DFT results

We ran r²SCAN+rVV10 with HSE06 band edges on a palladium vacancy in PdGeO4 (space group No. 12) and found that its (-1/-2) defect level above the top of the valence band is 2.29 eV and its (-1/-2) defect level below the bottom of the conduction band is 0.82 eV. We ran r²SCAN+rVV10 on CuNi2Te3 (space group No. 11) and found that its E_exfol is 24.7 meV/Å^2, its exfoliation energy is 78 meV per atom, its single-layer electronic density of states at the Fermi energy is 0.24 per eV per atom, its monolayer WF is 4.68 eV and its vertical distance between the top and bottom atoms of a layer is 3.89 Å.